DD-RSH-CAM predicts that a neutral Tl interstitial in Li2TlBiCl6 (R-3) (30-atom cell) has a theoretical highest occupied to lowest unoccupied eigenvalue gap of 2.911 eV, a net magnetic moment of the simulation cell (spin only) of 1 μB and a maximum spin magnetic moment on a single atom of 0.392 μB.
HISS gives the (10-10) facet of Al7 Zn2 (P-31m) (slab thickness = 16.9 Å) a theoretical band gap Eg of 0.00 eV.
PET-MAD-S 1.6 (machine-learned potential) gives the (010) surface of Pd2In (Pnma) (8.4 Å film) an E_surf of 1.36 J/m².
r2SCAN+D3(BJ) gives a sheet of InBiS (C2/m) (2 layers) an ionisation energy of 4.88 eV.
DFT-r2SCAN predicts that Pb_Ti (next to 3 C and 1 N) in C3 N2 Ti8 (C2/m) (on 1 of 16 sublattice sites) has a unit cell dimension a of 10.63 Å, a unit-cell parameter b of 6.036 Å, a c-axis lattice parameter of 5.405 Å, a mean dopant-site bond length (CN = 4) of 2.488 Å and a change in average atomic volume of 3.131 %.
PBEsol+SOC predicts that the (100) facet of Np1 O1 Se1 (P4/nmm) (slab thickness = 3.8 Å) has a maximum spin magnetic moment on a single atom of 2.804 μB and a maximum magnitude of the site-projected orbital moment of 2.494 μB.
DFT-PBEsol gives the (100) facet of Ir1 O3 Sr2 (Immm) (slab thickness = 5.5 Å) an E_surf of 1.36 J/m².
HSEsol gives the (11-20) surface of YLuO3 (R3c) (5.7 Å film) a theoretical band gap Eg of 4.86 eV.
MACE-MPA-0 (machine-learned potential) predicts that Ca1 Mg1 O8 Y2 (Cm) has a highest Gamma-point phonon wavenumber of the calculated cell of 999.3 cm-1 and a mixing energy relative to CaYO4 and MgYO4 in the Cm structure of -9.608 meV/atom.
DFT-PBEsol gives the (010) facet of Cl1 Cs1 H1 O1 Rb1 (Cm) (slab thickness = 10.8 Å) a theoretical band gap Eg of 2.13 eV.
DFT (LDA) predicts that the (100) surface of Cs2PbBr4 (C2/m) (6.2 Å film) has an ionisation energy of 5.28 eV.
DFT-r2SCAN predicts that the (100) facet of N1 Zn1 Zr2 (Cmcm) (slab thickness = 4.9 Å) has an E_surf of 2.12 J/m².